Within SCAN, Zn2Be2TeSe3 [C2, no. 5] (remark: doubtful: it includes the strain energy of another functional's geometry) is found to have an energy relative to the composition-weighted average of BeZnTe2 and BeZnSe2 in their I-42d forms of 19.74 meV/atom.